Simulation summary

- SiC₂N₄ [Pn3̄m], B incorporated on the Si sublattice (B_Si): r2SCAN with HSE06 band edges (remark: further charges may be stable; The perfect crystal gains by a distortion that a defect or a carrier set off in another calculation, so it is probably unstable at 0 K, and these numbers are for the undistorted form) number of unpaired electrons (q = 0) 1, number of unpaired electrons (q = -1) 0.00
- B3 AlAs, Ge incorporated on the As sublattice (Ge_As): r2SCAN with HSE06 band edges number of unpaired electrons (q = +1) 2, number of unpaired electrons (q = 0) 1, number of unpaired electrons (q = -1) 0.00
- MgCd4Te5 [I-4m2], Mg vacancy: r2SCAN+rVV10 with HSE06 band edges (remark: further charges may be stable) number of unpaired electrons (q = +2) 0.00, number of unpaired electrons (q = 0) 0.00, number of unpaired electrons (q = -1) 1, number of unpaired electrons (q = -2) 0.00
- Sb₂TeSe₂ [R3m], Se antisite on the Sb site (Se_Sb), site 3a: 0 0 0: r2SCAN+rVV10 with HSE06 band edges number of unpaired electrons (q = +1) 0.00, number of unpaired electrons (q = 0) 1, number of unpaired electrons (q = -1) 0.00
- ErKO₂ [R3̄m], C incorporated on the O sublattice (C_O): r2SCAN with HSE06 band edges (remark: further charges may be stable) number of unpaired electrons (q = +4) 0.00, number of unpaired electrons (q = 0) 2, number of unpaired electrons (q = -1) 1, number of unpaired electrons (q = -2) 0.00
- GaBiTeO₆ [P312], Te vacancy (V_Te): r2SCAN with HSE06 band edges number of unpaired electrons (q = -1) 1, number of unpaired electrons (q = -2) 0.00, number of unpaired electrons (q = -5) 1, number of unpaired electrons (q = -6) 0.00
- ilmenite-type LiNbO3 [R-3], Nb vacancy: r2SCAN with HSE06 band edges number of unpaired electrons (q = -3) 0.00, number of unpaired electrons (q = -5) 0.00
- hexagonal Ga₂S₃, Zn incorporated on the Ga sublattice (Zn_Ga), site 6a: 0.01 0.33 0: r2SCAN with HSE06 band edges (remark: further charges may be stable) number of unpaired electrons (q = 0) 1, number of unpaired electrons (q = -1) 0.00
- Mo₃Sc₂O₁₂ [Pbcn], C incorporated on the O sublattice (C_O), 8d: 0.17, 0.36, 0.2: r2SCAN with HSE06 band edges (remark: further charges may be stable) number of unpaired electrons (q = +4) 0.00, number of unpaired electrons (q = +3) 1, number of unpaired electrons (q = +2) 0.00, number of unpaired electrons (q = +1) 1, number of unpaired electrons (q = 0) 0.00, number of unpaired electrons (q = -1) 1
- ZnBaTe₂O₇ [Ama2], Zn vacancy (V_Zn): r2SCAN with HSE06 band edges number of unpaired electrons (q = -1) 1, number of unpaired electrons (q = -2) 0.00
- SnB₄O₇ [Pmn2₁], interstitial Sn (Snᵢ): r2SCAN with HSE06 band edges (remark: further charges may be stable) number of unpaired electrons (q = +4) 0.00, number of unpaired electrons (q = +2) 0.00, number of unpaired electrons (q = +1) 1, number of unpaired electrons (q = 0) 0.00
- ZrBaN₂ [P4/nmm], N vacancy (V_N), Wyckoff site 2c, atomic coordinates 0.25, 0.25, 0.68: r2SCAN with HSE06 band edges (remark: further charges may be stable) number of unpaired electrons (q = +2) 1, number of unpaired electrons (q = +1) 0.00
- Mg(NH3)2Cl2 [C2/m], Mn on Mg's site: r2SCAN+rVV10 with HSE06 band edges (remark: The perfect crystal gains by a distortion that a defect or a carrier set off in another calculation, so it is probably unstable at 0 K, and these numbers are for the undistorted form) number of unpaired electrons (q = +2) 3, number of unpaired electrons (q = +1) 4, number of unpaired electrons (q = 0) 5
- SnSr₂O₄ [Cmce], Cl incorporated on the O sublattice (Cl_O), frac. coords [0, 0.16, 0.05], Wyckoff symbol 8f: r2SCAN with HSE06 band edges number of unpaired electrons (q = +1) 0.00, number of unpaired electrons (q = 0) 1, number of unpaired electrons (q = -1) 0.00
- InMg₂PN₄ [Pmn2₁], Li incorporated on the Mg sublattice (Li_Mg): r2SCAN with HSE06 band edges (remark: further charges may be stable) number of unpaired electrons (q = 0) 1, number of unpaired electrons (q = -1) 0.00
- GaAgGeS₄ [I4̄], Al incorporated on the Ge sublattice (Al_Ge): r2SCAN with HSE06 band edges (remark: further charges may be stable) number of unpaired electrons (q = 0) 1, number of unpaired electrons (q = -1) 0.00